- monoclinic Ga2O3, iron atom occupying a gallium lattice site complexed with a magnesium atom occupying a gallium lattice site, charge +1, spin 3/2, on the Ga site with 6 O at a mean 2.00 Å and the Ga site with 6 O at a mean 2.00 Å, about C1 symmetry, nucleus: Mg with 6 O at 1.97 to 2.20 Å, part of the defect, 3.08 Å from the atom with the most spin: PBEsol on HSE06 geometries (remark: the ground state is unsure) spin density integrated over the atom's Voronoi cell 0.007 electrons
- Fe on In's site with added H near the interface of amorphous HfO2 on amorphous In2O3, 3.0 Å into the amorphous In2O3 from interface 1: r2SCAN (remark: one site in one model; a metastable level in HSE06; the glass itself may hold the carrier; not checked against measurements) +2/+1 trap level above the valence band edge of amorphous In2O3 1.12 eV
- gas-phase oxygen transfer Ir(hfac)(CO)2 + N2O → IrO(hfac)(CO)2 + N2, hfac: hexafluoroacetylacetonate: ωB97X-D3(BJ) singlet TS entropy with respect to the isolated reactants (step 2 of 2, 298 K, 1 bar) -133.4 J/(mol K), zero-point energy contribution to the transition-state enthalpy relative to the separated reactants (singlet pathway, step 2 of 2) -8.3 kJ/mol
- F at the Σ13(510)[001] symmetric tilt GB in bcc W, interstitial site, solute coverage 3.91 atoms/nm²: r2SCAN + Landauer transport (remark: this method missed its lab check on pure metals' clean boundaries; may not be converged) excess specific resistance relative to the clean boundary 1.21 fΩ m², areal resistance 2.00 fΩ m², electron reflection coefficient R (mean) 63.7 %, G/A (Landauer) 0.3192 ×10¹⁵ S/m²